DFT (PBE) predicts that a Ga-for-Al substitution in B2 nickel monoaluminide (Pm-3m, #221) (on 1 of 16 sublattice sites) has a density of states within about 0.4 eV of the Fermi level of 0.437 states/eV per atom.
PBE+D3 gives a neutral As monovacancy (3-fold site) in trigonal InBAs2 (P3m1, #156) (calculated in a cell of 36 atoms) a density of states within about 0.4 eV of the Fermi level of 0.198 states/eV per atom.